Calculated properties

1. WSi7C8 (P3m1): PET-OMat-S (machine-learned potential) C44 108.6 GPa, Poisson's ratio (Voigt–Reuss–Hill average) 0.226, longitudinal acoustic velocity (polycrystalline average) 9.353 km/s, transverse wave speed cT in a polycrystalline solid 5.564 km/s, Debye temperature derived from elastic moduli 830.0 K
2. cesium gallium cadmium chloride CsGaCdCl6 (P312, No. 149): PET-OMAD-S (machine-learned potential) C44 6.50 GPa, Poisson's ratio (Voigt–Reuss–Hill average) 0.336, longitudinal acoustic velocity (polycrystalline average) 2.913 km/s, transverse wave speed cT in a polycrystalline solid 1.448 km/s, Debye temperature derived from elastic moduli 153.6 K
3. Y4CSn2 (I4/mmm, No. 139): SevenNet-l3i5 (machine-learned potential) C44 11.57 GPa, Poisson's ratio (Voigt–Reuss–Hill average) 0.334, longitudinal acoustic velocity (polycrystalline average) 4.221 km/s, transverse wave speed cT in a polycrystalline solid 2.106 km/s, Debye temperature derived from elastic moduli 236.4 K
4. Co-Pt-Rh compound Co2Pt2Rh3 (R3m, No. 160): MACE-MPA-0 (machine-learned potential) C44 90.98 GPa, Poisson's ratio (Voigt–Reuss–Hill average) 0.303, longitudinal acoustic velocity (polycrystalline average) 5.255 km/s, transverse wave speed cT in a polycrystalline solid 2.793 km/s, Debye temperature derived from elastic moduli 385.7 K
5. SiNi3Ge2 (P3m1, No. 156): PET-OMat-S (machine-learned potential) C44 21.52 GPa, Poisson's ratio (Voigt–Reuss–Hill average) 0.425, longitudinal acoustic velocity (polycrystalline average) 4.392 km/s, transverse wave speed cT in a polycrystalline solid 1.589 km/s, Debye temperature derived from elastic moduli 225.0 K
6. vanadium oxide V6O (P-31m, No. 162): PET-OMat-S (machine-learned potential) C44 34.01 GPa, Poisson's ratio (Voigt–Reuss–Hill average) 0.291, longitudinal acoustic velocity (polycrystalline average) 5.266 km/s, transverse wave speed cT in a polycrystalline solid 2.858 km/s, Debye temperature derived from elastic moduli 378.6 K
7. CdPbSSe (R-3m, No. 166): PET-MAD-S 1.6 (machine-learned potential) C44 31.92 GPa, Poisson's ratio (Voigt–Reuss–Hill average) 0.315, longitudinal acoustic velocity (polycrystalline average) 3.628 km/s, transverse wave speed cT in a polycrystalline solid 1.886 km/s, Debye temperature derived from elastic moduli 215.9 K
8. K2NiF4-type SnBa2O4: PET-OMAD-S (machine-learned potential) C44 39.42 GPa, Poisson's ratio (Voigt–Reuss–Hill average) 0.286, longitudinal acoustic velocity (polycrystalline average) 5.098 km/s, transverse wave speed cT in a polycrystalline solid 2.791 km/s, Debye temperature derived from elastic moduli 365.6 K
9. V-Ni-Cu compound VNi5Cu2 (I4/mmm, No. 139): MACE-MPA-0 (machine-learned potential) C44 121.8 GPa, Poisson's ratio (Voigt–Reuss–Hill average) 0.284, longitudinal acoustic velocity (polycrystalline average) 5.950 km/s, transverse wave speed cT in a polycrystalline solid 3.267 km/s, Debye temperature derived from elastic moduli 481.9 K
10. InCdPS (R3m, No. 160): PET-OMAD-S (machine-learned potential) C44 20.79 GPa, Poisson's ratio (Voigt–Reuss–Hill average) 0.320, longitudinal acoustic velocity (polycrystalline average) 4.414 km/s, transverse wave speed cT in a polycrystalline solid 2.271 km/s, Debye temperature derived from elastic moduli 258.6 K
11. Ta2V2NbCr7Mo4 (I-42m): SevenNet-l3i5 (machine-learned potential) C44 41.43 GPa, Poisson's ratio (Voigt–Reuss–Hill average) 0.415, longitudinal acoustic velocity (polycrystalline average) 5.561 km/s, transverse wave speed cT in a polycrystalline solid 2.124 km/s, Debye temperature derived from elastic moduli 295.5 K
12. gadolinium indium oxide Gd2InO2 (I4/mmm, No. 139): PET-OMat-S (machine-learned potential) C44 17.76 GPa, Poisson's ratio (Voigt–Reuss–Hill average) 0.240, longitudinal acoustic velocity (polycrystalline average) 3.340 km/s, transverse wave speed cT in a polycrystalline solid 1.953 km/s, Debye temperature derived from elastic moduli 231.1 K
13. SrC4O4 (I41/amd, No. 141): MACE-MPA-0 (machine-learned potential) C44 5.82 GPa, Poisson's ratio (Voigt–Reuss–Hill average) 0.358
14. dysprosium iron boride DyFe3B2 (P6/mmm, No. 191): PET-OMat-S (machine-learned potential) C44 121.4 GPa, Poisson's ratio (Voigt–Reuss–Hill average) 0.308, longitudinal acoustic velocity (polycrystalline average) 5.726 km/s, transverse wave speed cT in a polycrystalline solid 3.014 km/s, Debye temperature derived from elastic moduli 448.0 K
15. Zr-Ta-V compound Zr3TaV8 (R3m, No. 160): SevenNet-0 (machine-learned potential) C44 13.75 GPa, Poisson's ratio (Voigt–Reuss–Hill average) 0.455, longitudinal acoustic velocity (polycrystalline average) 4.934 km/s, transverse wave speed cT in a polycrystalline solid 1.424 km/s, Debye temperature derived from elastic moduli 191.1 K
16. titanium iron aluminum oxide Ti4FeAl2O (P-3m1, No. 164): SevenNet-l3i5 (machine-learned potential) C44 44.98 GPa, Poisson's ratio (Voigt–Reuss–Hill average) 0.330, longitudinal acoustic velocity (polycrystalline average) 5.907 km/s, transverse wave speed cT in a polycrystalline solid 2.975 km/s, Debye temperature derived from elastic moduli 405.2 K
17. zirconium mercury sulfide ZrHgS2 (R-3m, No. 166): PET-OMAD-S (machine-learned potential) C44 4.60 GPa, Poisson's ratio (Voigt–Reuss–Hill average) 0.247
18. BiSbO4 (I41/amd, No. 141), at the lattice parameters of BiVO4: PET-MAD-S 1.6 (machine-learned potential) C44 26.79 GPa, Poisson's ratio (Voigt–Reuss–Hill average) 0.425, longitudinal acoustic velocity (polycrystalline average) 5.529 km/s, transverse wave speed cT in a polycrystalline solid 1.992 km/s, Debye temperature derived from elastic moduli 277.8 K
19. CaPd2GeSi (P4/nmm): MACE-MPA-0 (machine-learned potential) C44 30.26 GPa, Poisson's ratio (Voigt–Reuss–Hill average) 0.378, longitudinal acoustic velocity (polycrystalline average) 4.430 km/s, transverse wave speed cT in a polycrystalline solid 1.963 km/s, Debye temperature derived from elastic moduli 249.2 K
20. Ag2Fe3Ge (R-3m): PET-OMat-S (machine-learned potential) (remark: not the ground state) C44 46.43 GPa, Poisson's ratio (Voigt–Reuss–Hill average) 0.317, longitudinal acoustic velocity (polycrystalline average) 4.492 km/s, transverse wave speed cT in a polycrystalline solid 2.325 km/s, Debye temperature derived from elastic moduli 317.5 K
21. In4BaGeSi2 (P4/mmm, No. 123): SevenNet-0 (machine-learned potential) C44 3.98 GPa, Poisson's ratio (Voigt–Reuss–Hill average) 0.432, longitudinal acoustic velocity (polycrystalline average) 2.888 km/s, transverse wave speed cT in a polycrystalline solid 1.001 km/s, Debye temperature derived from elastic moduli 113.3 K
22. Fe-Co-In compound Fe4CoIn2 (R-3m, No. 166): MACE-MPA-0 (machine-learned potential) C44 42.69 GPa, Poisson's ratio (Voigt–Reuss–Hill average) 0.330, longitudinal acoustic velocity (polycrystalline average) 4.912 km/s, transverse wave speed cT in a polycrystalline solid 2.473 km/s, Debye temperature derived from elastic moduli 340.8 K
23. Rh-In compound Rh2In3 (P-3m1, No. 164): MACE-MPA-0 (machine-learned potential) C44 42.13 GPa, Poisson's ratio (Voigt–Reuss–Hill average) 0.301, longitudinal acoustic velocity (polycrystalline average) 4.119 km/s, transverse wave speed cT in a polycrystalline solid 2.197 km/s, Debye temperature derived from elastic moduli 269.5 K
24. niobium cobalt palladium silicide Nb3Co2PdSi3 (P3m1, No. 156): SevenNet-l3i5 (machine-learned potential) C44 47.65 GPa, Poisson's ratio (Voigt–Reuss–Hill average) 0.401, longitudinal acoustic velocity (polycrystalline average) 5.422 km/s, transverse wave speed cT in a polycrystalline solid 2.203 km/s, Debye temperature derived from elastic moduli 294.7 K
25. LiRuO3 (R3c): MACE-MPA-0 (machine-learned potential) C44 80.37 GPa, Poisson's ratio (Voigt–Reuss–Hill average) 0.298, longitudinal acoustic velocity (polycrystalline average) 6.709 km/s, transverse wave speed cT in a polycrystalline solid 3.599 km/s, Debye temperature derived from elastic moduli 555.6 K
26. rubidium magnesium antimonide RbMg4Sb3 (P4/mmm, No. 123): PBE0 C44 5.18 GPa, Poisson's ratio (Voigt–Reuss–Hill average) 0.277, longitudinal acoustic velocity (polycrystalline average) 3.246 km/s, transverse wave speed cT in a polycrystalline solid 1.803 km/s, Debye temperature derived from elastic moduli 189.8 K
27. Nb-Ag compound NbAg2 (P6/mmm, No. 191), at the lattice parameters of NbCu2: MACE-MPA-0 (machine-learned potential) C44 67.34 GPa, Poisson's ratio (Voigt–Reuss–Hill average) 0.370, longitudinal acoustic velocity (polycrystalline average) 6.777 km/s, transverse wave speed cT in a polycrystalline solid 3.080 km/s, Debye temperature derived from elastic moduli 429.1 K
28. Sr2FeAsO6 (I4/m), spins ferromagnetic: DFT (PBEsol) (remark: doubtful) C44 69.56 GPa, median of the energy distribution of optical transitions 4.582 eV
29. fluorite-type Al2Pt (Fm-3m, No. 225): DFT-LDA C44 48.18 GPa, Poisson's ratio (Voigt–Reuss–Hill average) 0.365, longitudinal acoustic velocity (polycrystalline average) 4.960 km/s, transverse wave speed cT in a polycrystalline solid 2.285 km/s, Debye temperature derived from elastic moduli 299.4 K
30. potassium ruthenium fluoride K2RuF6 (P-3m1, No. 164): CHGNet 0.3.0 (machine-learned potential) C44 3.09 GPa, Poisson's ratio (Voigt–Reuss–Hill average) 0.353, longitudinal acoustic velocity (polycrystalline average) 2.869 km/s, transverse wave speed cT in a polycrystalline solid 1.366 km/s, Debye temperature derived from elastic moduli 183.2 K
31. In4AlP3Bi2 (I-4m2, No. 119): vdW-DF2 C44 22.10 GPa, Poisson's ratio (Voigt–Reuss–Hill average) 0.294, longitudinal acoustic velocity (polycrystalline average) 3.421 km/s, transverse wave speed cT in a polycrystalline solid 1.847 km/s, Debye temperature derived from elastic moduli 191.9 K
32. indium tungsten oxide In2WO6 (I-42m, No. 121): MACE-MPA-0 (machine-learned potential) C44 38.53 GPa, Poisson's ratio (Voigt–Reuss–Hill average) 0.350, longitudinal acoustic velocity (polycrystalline average) 5.198 km/s, transverse wave speed cT in a polycrystalline solid 2.497 km/s, Debye temperature derived from elastic moduli 350.1 K